Calculations on Y replacing Hf neighboring Al replacing Hf in m-HfO₂ (charge state -2) with r2SCAN meta-GGA (remark: such values missed their lab check) yield an initial-state O 1s binding-energy shift from the perfect crystal (mean over 2 atoms 3.1 Å from the defect's centre, the higher in value of 2 sorts there) of -0.68 eV, an initial-state O 1s binding-energy shift from the perfect crystal (one atom 3.3 Å from the defect's centre) of -1.21 eV, an initial-state O 1s binding-energy shift from the perfect crystal (one atom 3.5 Å from the defect's centre) of -0.62 eV, an initial-state O 1s binding-energy shift from the perfect crystal (one atom 3.9 Å from the defect's centre, the lower in value of 2 sorts there) of -0.57 eV, an initial-state O 1s binding-energy shift from the perfect crystal (one atom 3.9 Å from the defect's centre, the higher in value of 2 sorts there) of -0.45 eV and an initial-state O 1s binding-energy shift from the perfect crystal (one atom 4.2 Å from the defect's centre) of -0.62 eV.
Calculations on Sr replacing Zr neighboring Al replacing Zr in baddeleyite (ZrO₂) (charge state -3) with r2SCAN meta-GGA (remark: such values missed their lab check) yield an initial-state O 1s binding-energy shift from the perfect crystal (one atom 4.4 Å from the defect's centre) of -0.86 eV.
Calculations on Al on Zr's site next to La on Zr's site in HfZrO4 (Pc) (polar orthorhombic phase, Hf and Zr in alternate (001) planes, charge -2) with r2SCAN meta-GGA (remark: such values missed their lab check) yield an initial-state O 1s binding-energy shift from the perfect crystal (one atom 1.2 Å from the defect's centre) of -0.75 eV, an initial-state O 1s binding-energy shift from the perfect crystal (one atom 1.8 Å from the defect's centre) of -0.15 eV, an initial-state O 1s binding-energy shift from the perfect crystal (one atom 2.2 Å from the defect's centre) of -0.45 eV, an initial-state O 1s binding-energy shift from the perfect crystal (one atom 2.7 Å from the defect's centre) of -0.46 eV, an initial-state O 1s binding-energy shift from the perfect crystal (one atom 2.8 Å from the defect's centre) of -0.50 eV and an initial-state O 1s binding-energy shift from the perfect crystal (mean over 2 atoms 2.9 Å from the defect's centre) of -0.38 eV.